First-principles data

* HgZn2Te3 in C2, #5: r²SCAN (remark: doubtful) orientationally averaged effective hole mass (harmonic average) 0.380 m0
* ScPt2Sn in P4/mmm, #123: HSE06 min. optical phonon freq. at Γ (imag. as negative) -33.32 cm^-1
* Sr2PbS3 in P-3m1, #164: r²SCAN min. optical phonon freq. at Γ (imag. as negative) 43.35 cm^-1, κ_lat ⊥ c at 300 K 1.993 W/mK
* V4CN3 in Cmm2, #35, lattice parameters set to Ta4CN3 values: revTPSS electronic density of states near the Fermi level (within about 0.2 eV) 0.777 states/eV per atom
* Na3Ca3AsSb2 in P-62m, #189: PBEsol heat of formation -0.80 eV atom⁻¹
* CaCu2SiSe4 in I-42m, #121: HSE06 computed band gap 2.30 eV
* InAl3As4 in Pmm2, #25: r²SCAN+D3(BJ)-ATM computed band gap 1.69 eV
* Cu2InSnSb2 in R3m, #160: PET-OMat-S (machine-learned potential) (remark: doubtful: it relaxed to a cell whose proportions differ from the given one's by over 8%) Hill-averaged shear modulus GH 10.77 GPa, Hill Young's modulus EH 30.61 GPa, c11 81.00 GPa, c12 55.42 GPa, c13 60.95 GPa, c33 67.00 GPa
* Pt5InAl4 in P4/mmm, #123, lattice parameters set to Rh5InAl4 values: TM computed band gap 0.00 eV
* ZrRu2Si in Fm-3m, #225, 1.5 GPa: PBEsol computed band gap 0.27 eV
* Cs3CuF6 in P-1, at 4 GPa: HISS average volume per atom 18.7 Å³ per atom
* SiGe in P-3m1, -1.5% biaxial strain in the (0001) plane: BEEF-vdW strain energy Es 6.284 meV/atom, average of the two in-plane principal stresses (tension taken as positive) -3.039 GPa
* MgZn2O3 in Imm2, #44: optB88-vdW average volume per atom 12.3 Å³ per atom
* Ga5P4Sb in Imm2, #44, -0.5% equibiaxial strain in (100): PBEsol+D3 strain energy Es 0.589 meV/atom, average of the two in-plane principal stresses (tension taken as positive) -0.857 GPa
* Lu3FeSb in P4/mmm, #123, lattice parameters set to La3FeSb values: HSEsol computed band gap 0.00 eV
* BaSr3Mg2As4 in Cm, #8: HSE06 computed band gap 1.68 eV